Computed values

We ran HISS on a (11$\bar{2}$0) slab of Ba$_2$MgAu$_6$Si (R$\bar{3}$m, No. 166) (6.7 Å thick film) (remark: doubtful: it includes the strain energy of another functional's geometry) and found that its γ$_{surf}$ is 0.57 J/m².
We ran rev-vdW-DF2 on ordered Ga$_{0.5}$Al$_{0.5}$Te$_{0.125}$Se$_{0.375}$S$_{0.5}$ (P3m1, No. 156) and found that its E$_f$ is -0.73 eV per atom.
We ran r²SCAN on a (100) slab of Ta$_2$NbMo$_5$ (I4/mmm, No. 139) (11.2 Å thick film) and found that its density of states within about 0.2 eV of the Fermi energy is 0.704 states/eV per atom.
When ordered Ba$_{0.5}$Sr$_{0.5}$CaZnN$_2$ (Amm2, No. 38) is calculated with LDA, the E$_f$ is -1.00 eV per atom.
We ran r²SCAN on a neutral nickel antisite on the cobalt site (next to 4 Co, 2 Ir and 6 Ni) in IrCo$_6$Ni$_5$ (Cmmm, No. 65) (supercell of 36 atoms) and found that its density of states within about 0.4 eV of the Fermi energy is 0.858 states/eV per atom, its spin polarization ratio near the Fermi energy is -63.07 %, its net spin magnetisation per cell is 46.36 μ_B and its max. atomic spin moment m$_s$ is 2.037 μ_B.
When a neutral O vacancy (6-fold site) in Mg6AlO8 (Fm-3m) (60-atom cell, from the pure elements) is calculated with HSE (remark: doubtful: it includes the strain energy of another functional's geometry), the E$_{form}$ is 0.22 eV.
We ran LDA (VWN) on the (010) surface of Y2SSe2 (Immm) (8.4 Å film) (remark: doubtful: it includes the strain energy of another functional's geometry) and found that its γ$_{surf}$ is 0.56 J/m².
We ran N12 on a silicon-for-carbon substitution (site 4 of 4) in Ta$_7$VC$_8$ (P$\bar{1}$, No. 2) (sublattice concentration 1/16) (remark: doubtful: it includes the strain energy of another functional's geometry) and found that its ΔE$_{sub}$ is 1.99 eV.
When a (110) slab of Li$_2$SiO$_3$ (Cmc2$_1$, No. 36) (9.3 Å thick film) is calculated with HSE06@PBE, the IP is 7.03 eV.
We ran r2SCAN+rVV10 on a neutral H interstitial in MoNi8 (I4/mmm) (27-atom cell) and found that its density of states within about 0.4 eV of the Fermi energy is 1.138 states/eV per atom.
We ran GGA-PBEsol on a (11$\bar{2}$0) slab of Li$_2$UN$_2$ (P$\bar{3}$m1, No. 164) (3.4 Å thick film) and found that its γ$_{surf}$ is 1.17 J/m².
When the (11-20) surface of HfPdNiAl (P-3m1) (10.4 Å film) is calculated with HSE, the work function is 4.31 eV.
When a lithium-for-vanadium substitution in wolframite-type InVO$_4$ (P2/c, No. 13) (sublattice concentration 1/4) is calculated with r²SCAN, the max. atomic spin moment m$_s$ is 0.601 μ_B.
When a neutral germanium antisite on the tantalum site in Ta$_6$AlGe (Pm$\bar{3}$, No. 200) (supercell of 32 atoms) is calculated with r²SCAN, the average outward relaxation of the first-neighbor shell around the defect is 0.042 Å and the greatest distance moved by any host atom is 0.133 Å.
When Hf$_2$CBi (P6$_3$/mmc, No. 194) is calculated with GGA-PBEsol, the density of states within about 0.2 eV of the Fermi energy is 0.431 states/eV per atom.
When La$_2$MnCo$_3$As$_4$ (P$\bar{4}$m2, No. 115) is calculated with r2SCAN+rVV10 (remark: not the ground state), the density of states within about 0.4 eV of the Fermi energy is 0.488 states/eV per atom, the spin polarization ratio near the Fermi energy is -25.97 % and the max. atomic spin moment m$_s$ is 3.917 μ_B.